In₂O₃ (Ia-3) doped with iodine to 4.8×10²⁰ cm⁻³ (1.04% of the oxygen sites), periodically repeated neutral dopants, lattice constants fixed at the undoped r2SCAN values, no SOC / LAK on r2SCAN geometries (remark: the same calculation in HSE06 missed its lab check) / computed energy gap change due to doping, between the band edges of host character 0.035 eV
phosphorus diffusion along the CSL heterointerface of Rh(111) and N-terminated TaN(0001) in the WC structure, 16:13 supercell match, relative rotation 13.9°, with the strain (1.5% and 1.5%) applied to TaN / r2SCAN (remark: this method missed its lab check; an idealized interface) / migration energy of the substitutional phosphorus–rhodium vacancy complex along [-101] 1.29 eV / migration energy of the substitutional phosphorus–rhodium vacancy complex along [1-21] 1.29 eV
layered hexagonal (held flat) AlN with Y on 8.33% of the cation sites, clamped to the wurtzite phase's (0001) plane at -2% biaxial strain, one quasi-random Al44Y4N48 cell / r2SCAN (remark: not checked against measurements) / a-axis lattice parameter 3.107 Å / lattice constant c 4.705 Å
gaseous CF2CFCF2, name: pentafluoroallyl radical / binary-encounter-Bethe (BEB) theory on G0W0 levels//ωB97X-D3(BJ) (remark: not checked against measurements) / total cross section for ionization by electron impact at 70 eV 9.97 Å² / total cross section for ionization by electron impact at 100 eV 10.7 Å² / total cross section for ionization by electron impact at 200 eV 9.73 Å² / total cross section for ionization by electron impact at 500 eV 6.41 Å² / total cross section for ionization by electron impact at 1000 eV 4.08 Å²
Ge(110) with a full top-site H termination (one H per top Ge atom) after adsorbing 4.4 HCl per nm², reaction HCl(g) → HCl(surface, split or whole), 1.36 nm² supercell / rev-vdW-DF2//r2SCAN+rVV10 (remark: r2SCAN+rVV10 missed its lab check on metals; a rebuilt layer, which a real surface needn't reach) / average reaction energy from zero to this coverage -0.23 eV / average ΔE of reaction over the coverage range from 2.9 per nm² to the present coverage -0.20 eV
isolated slab with 6 metal-atom layers built from bulk ferroelectric Pca21 HfO₂ in the (100) orientation, In-doped in the second cation plane, 2 Hf replaced and 1 O removed per 1×2 cell of 51 Å², no adsorbates, polar axis c / LDA on r2SCAN+rVV10 geometries (remark: not checked against measurements) / In incorporation energy per In (bixbyite In₂O₃ in, monoclinic HfO₂ out) 0.642 eV per In / Δ(E_vac,near − E_vac,far) on doping (faces near to and far from the dopants) -0.33 eV
pristine hexagonal La₂O₃(0001), surface O atom (bonded to O and 4 La; 2.2 Å below the adsorbate-free surface's top heavy atom) beside reacted F2 (split into 2 × F (on La)), adsorbed at an areal density of 0.83/nm² / PBEsol ΔSCF on r2SCAN+rVV10 geometries (remark: its lab check passed, but had no case like this; other products may be lower; a little less sure, as it converged slowly) / O 1s core ionization energy (relative to the vacuum level of the surface with no adsorbate, calibrated using one experimental peak) 536.36 eV
near-interface N_O in an a-HfO₂/a-In₃GaZn₂O₈ stack, 0.5 Å deep in the a-HfO₂ layer measured from interface 1, bonded to 2 Hf, 1 In and 1 Zn / r2SCAN (remark: one site in one model; one charge is only metastable; includes a wider rearrangement of the stack; not converged with the cell's size; the same calculation in HSE06 missed its lab check) / (+3/+2) charge transition level above the a-In₃GaZn₂O₈ VBM -0.16 eV
zinc blende GaN co-doped with 16.7% Mg and 16.7% Sn on the cation sites, no applied stress, one SQS realization with cell contents Ga₃₂Mg₈Sn₈N₄₈ / PBEsol (remark: not checked against measurements) / a-axis lattice parameter 4.604 Å
Sn migration in bulk fcc Rh / PBEsol (remark: the same calculation in r2SCAN missed its lab check) / activation energy for migration of the Sn–vacancy pair on Rh sites 2.06 eV
aqueous conversion of [Ce(C2O4)(OH)(H2O)5]⁺ (square antiprismatic, singlet, ligand bound by 2 carboxyl O) to [Ce(C2O4)(OH)(H2O)4]⁺ (pentagonal bipyramidal, singlet, ligand bound by 2 carboxyl O), balanced by liquid water; ligand, in any protonation state: oxalate / ωB97M-V/SMD//B3LYP-D4 with 12 explicit outer waters and a learned potential's vibrations (remark: not checked against measurements; unsure by about 10 kJ/mol) / change in standard Gibbs free energy at 25 °C 23.0 kJ mol⁻¹
RhAl (space group Pm-3m, #221), Zn replacing Rh (Zn_{Rh}) / r2SCAN (remark: not checked against measurements) / heat of solution of zinc (references: bulk Zn and bulk Rh) 2.81 eV